α-Ga2O3 in R-3c, -1.5% uniaxial strain along [1-100]
functional: PBEsol
calculated band gap E_g: 2.7 eV
expt.: unstrained Ga2O3 (α, corundum, R-3c): band gap = 5.1 eV

NiCoFe₂ in P3m1
functional: LAK
calculated band gap E_g: 0.0 eV